compound & symmetry & case & functional & remark & theoretical band-gap energy [eV] \\
\hline
Cu2ZnSnS2Te2 & Fmm2, No. 42 & at a pressure of 8 GPa & HSE06 & - & 0.58 \\
SrMn2Sb2 & P-3m1, No. 164 & (0001) in-plane biaxial strain of +1% & r2SCAN+SOC & not the ground state & 0.00 \\
Sr2PtPd3 & R-3m, No. 166 & (10-10) in-plane biaxial strain of +1.6% & vdW-DF3-opt2 & - & 0.00 \\
calcium carbide & P42/mnm, No. 136 & - & evGW@r2SCAN & - & 4.99 \\
YZrB4 & P6/mmm, No. 191 & 1/1 SL & r2SCAN+rVV10 & - & 0.00 \\
CsLiHgTe2 & Cmme & - & HLE17 & - & 2.09 \\
RuRhAl2 & P4/mmm, No. 123 & - & HSE06 & - & 0.00 \\
spinel cadmium indate & Fd-3m, No. 227 & (111) in-plane biaxial strain of +2.4% & LDA & - & 0.76 \\
K4InI3Br2 & C2/m, No. 12 & +3% axial strain in the [010] direction & PBEsol & - & 2.64 \\
Ba2CaNbO6 & C2/m, No. 12 & -4.5% [100] uniaxial strain, lateral dimensions fixed & HISS & - & 0.00 \\
NbV3O10 & Pm & - & HSE06+D3(BJ) & - & 3.13 \\
YRhAuIn & Pmmm & - & HSE06 & - & 0.00 \\